DFT results

r²SCAN+rVV10 run on C20H12N4S4 in P-1 finished: volume = 11.6 Å³ per atom
r2SCAN meta-GGA run on CaPmReN4 in P21/m finished: volume = 18.6 Å³ per atom
r²SCAN+rVV10 run on C14H15NO5 in P-1 finished: volume = 8.8 Å³ per atom
r2SCAN meta-GGA run on HfPt2Cu intermetallic in I4/mmm finished: volume = 15.4 Å³ per atom
r2SCAN meta-GGA run on CaIn5Al intermetallic in P4/mmm finished: volume = 25.6 Å³ per atom
r2SCAN meta-GGA run on manganese iron iridium silicide MnFe4IrSi2 in P-4m2 finished: volume = 11.8 Å³ per atom
r²SCAN+rVV10 run on rubidium sodium calcium chloride RbNaCa2Cl6 in R3 finished: volume = 28.2 Å³ per atom
r2SCAN meta-GGA run on tantalum platinum germanide TaPtGe in Pnma finished: volume = 16.0 Å³ per atom